With hybrid DFT (HSE06), we obtain for W7MoTe16 (space group Pm) a volume of 28.6 Å^3/atom.
With r²SCAN+rVV10, we obtain for Cu2ZnS6(100) surface (space group No. 58) a surface energy σ of 0.63 J m⁻².
Calculations on LuScAl2O6 (space group Pmn21) with DFT (r2SCAN) yield a density of 6.39 g cm⁻³, a formation energy ΔEcp relative to the most competing phases of 29 meV atom⁻¹ and a cohesive energy Ec of 6.84 eV/atom.
With a hydrogen-like model (on r²SCAN's band mass), we obtain for a magnesium atom occupying an aluminum lattice site in GaAlP2 (space group No. 8) (remark: a hydrogen-like estimate) an acceptor ionisation energy (EA − EV) of 0.07 eV and a min(ET − EV, EC − ET) for the deepest defect level of 0.07 eV.
With DFT (r2SCAN), we obtain for FePt3Be2 (space group No. 123) a calculated energy gap of 0.00 eV.
With DFT (r2SCAN), we obtain for Na2Cd11 (space group No. 200) an enthalpy of formation of -0.11 eV/atom.
Calculations on Ge2Te3 (space group R-3) (temperature: 600, bands: hse06, carriers: electrons, doping: 19) with strained cells' levels (r²SCAN, without spin-orbit coupling) yield a conduction-band deformation potential of 1.2 eV.
Calculations on Sr2WO4(O2) (space group No. 14) with r²SCAN+rVV10 yield a calculated energy gap of 2.92 eV.
With r²SCAN+rVV10, we obtain for KInSb4 (space group Fdd2) a volume of 33.8 Å^3/atom.
With DFT (r2SCAN), we obtain for LaTaO4 (space group P2/c) an enthalpy of formation of -3.52 eV/atom.
Calculations on the (110) surface of MgCd3Sb2As6 (space group P1) with r²SCAN+rVV10 yield a surface energy σ of 0.64 J m⁻².
Calculations on Hf4CN3 (space group No. 123) with DFT (r2SCAN) yield a volume of 11.8 Å^3/atom.